Calculated properties

With r²SCAN, we obtain for LiBC2O4F2 in Cmcm a c-axis electron effective mass of 5.1 m_0, an electron effective mass along the b axis of 13 m_0 and an electron mass parallel to the a-axis of 34 m_0.

With r2SCAN+rVV10, we obtain for KYGeSe3 in P21/m an electron effective mass along the b axis of 0.15 m_0, an effective electron mass at 4° to the a direction of 1.3 m_0 and an electron effective mass along a direction 4° from the reciprocal axis c* of 20 m_0.